First-principles data

zinc impurity at the asymmetric Σ9 CSL boundary on (111)/(-1-15), tilted about [1-10], in fcc Cu, area per solute atom of 1.00 nm²
functional: r2SCAN
remark: not checked against measurements
free-surface segregation energy, ΔE_seg^FS, relative to substitutional solute in bulk Cu, for the lowest-energy site on either fracture surface (negative = segregation favored): -0.29 eV

Fe at the coincidence interface of Cu(111) with bcc Ta(110), one solute atom per 0.78 nm², matched at 14:10 surface cells, rotated by 10.2°, Ta strained by 3.1% and -2.7%
functional: r2SCAN
remark: not checked against measurements; an idealized interface, with no sites tried inside the Ta; the conductor would break within itself first
E_seg,FS (solute, bulk Cu substitutional site to Cu fracture surface, negative if bound): -0.04 eV